Simulation summary

| Formula | Symmetry | System | Functional | Remark | Result |
|---|---|---|---|---|---|
| akimotoite (MgSiO3) | R-3 | Re substituting for Si, 1 in 8 | HSE06 | - | substitution energy 5.44 eV |
| NiNb2S4Se2 | C2/m | sheet, 1 layer | rVV10 | - | cleaving energy 0.43 J m-2 |
| ordered Hg₀.₅Zn₀.₅Se | I4̄2d, no. 122 | substitutional Ga on the Zn site, 1-in-8 replacement | r2SCAN | - | computed largest energy gap near the Fermi level 0.347 eV; computed energy of the lowest unoccupied state relative to the highest occupied state 0.000 eV |
| ScCu2Si | Cmcm | Sb substituting for Si, 1 in 8 | r2SCAN | - | unit-cell edge length a 3.890 angstrom; b 9.551 angstrom; length of lattice vector c 6.385 angstrom; ⟨d⟩ from the doped site to its 9 NNs 2.695 angstrom; volume change per atom 2.350 % |
| Ti₅Ni₃ | Im3̄m, no. 229 | - | PBEsol | - | polycrystalline longitudinal elastic wave velocity v_l 5.482 km s⁻¹; transverse sound velocity v_t of the polycrystalline aggregate 2.063 km s⁻¹; θ_D^el 291.4 K |
| ordered SnS₀.₅Se₁.₅ | Pmn2₁, no. 31 | neutral S vacancy, 24-atom supercell, referenced to the pure elements | HSE06+D3(BJ) | doubtful: it includes the strain energy of another functional's geometry | defect formation enthalpy ΔH_f 1.95 eV |
| B₄Si₄Ge₄As₃P | P2, no. 3 | - | r2SCAN | - | formation enthalpy -0.04 eV atom⁻¹ |
| YAlSn₂ | P4/mmm, no. 123 | neutral antisite Al on the Sn sublattice, 32-atom supercell | r2SCAN | - | average DOS within approximately ±0.4 eV of the Fermi level 0.447 states/eV per atom |